Formula	Symmetry	System	Method	Formation energy [eV/atom]
Ti₃C₂Bi	P6₃/mmc	-	r2SCAN	-0.73
RuSeS	Pmn2₁	-	r2SCAN	-0.57
CaRh₂Ga₂	Fddd	-	r2SCAN	-0.76
NaLiY₂C₂	I4/mmm	-	r2SCAN	0.03
Nb4KrF22	P-1	-	r2SCAN+rVV10	-2.99
CsSc₆Te₆Se₃	P3̄1m	-	r2SCAN+rVV10	-1.58
Cs₂HfTe₃	Cmcm	-	r2SCAN	-1.25
Zn₂SbI	I4̄2d	-	r2SCAN+rVV10	-0.24
GdAg16In14GaSe16S16	P1	-	r2SCAN+rVV10	-0.57
LiCr₄Tc(CO)₂₀(C₂HNF₂)₃(CN)F₂	P1	-	r2SCAN+rVV10	-0.73
Bi₄Hf₃S₁₂	C2/m	-	HSE06+D3	-0.98
B₄SbAs₃	Pmn2₁	-	HSE06	0.03
Gd₂MgHfO₆	P2₁/c	-	r2SCANh	-3.62
Ti₈CdB₁₄Sb	Pmn2₁	-	r2SCAN	-1.00
NbGaAl₂	I4̄m2	-	r2SCAN	-0.44
Y₃CoRuAu₄Si₆	I4̄m2	-	r2SCAN	-0.67
RbBa2VO5	I4/mcm	-	r2SCAN	-2.79
TiSiP2TeO12	P-1	-	r2SCAN+U+rVV10	-2.34
B₁₈C₅N₁₇	I4̄	-	r2SCAN	-1.02
Ba₈Al₁₂O₂₅	P4̄3m	-	HSE06	-3.08
Ba31CaTi7SiN32	P1	-	r2SCANh	-1.00
LaCu₃	R3̄m	-	r2SCAN+rVV10	-0.11
SrCu2GeSe4	Ama2	-	r2SCAN	-0.81
Na₃HI₂	Cmcm	NM calculation	r2SCAN+rVV10	-1.04